Computed values

cubic BTO was studied in GGA-PBEsol, where its relative energy vs. the P4mm polymorph equals 4.08 meV per atom.
Within PBE+U, cubic perovskite PTO (initialized in Pm-3m symmetry) is found to have a relative energy vs. the P4mm polymorph of 33.47 meV per atom.